Formula & Case & Functional & Result & lab value \\
\hline
BCT-ZnO & - & DFT (LDA) & shear modulus (VRH average) 33.25 GPa; E$_{VRH}$ 92.85 GPa; energy relative to wurtzite 37.06 meV atom⁻¹ & ZnO (P63mc): Young's modulus 116 GPa (ceramic, 298 K, 1.8% porosity); ZnO (hexagonal, P63mc): shear modulus 45 GPa (293 K, polycrystal average from single-crystal data) \\
CuAu-I AlGaAs$_2$ & biaxially strained by -1.5% in the (110) plane & DFT-PBE & strain along the (110) plane normal 1.315 % & - \\